Computed values

## neptunium iodide (NpI$_3$) (#63), ultrathin sheet, 2 monolayers
rVV10 results
electron affinity χ: 4.57 eV

## (100) intermetallic Mg$_5$LaY$_2$ surface (#139), slab thickness = 10.6 Å
r2SCAN results
WF: 3.50 eV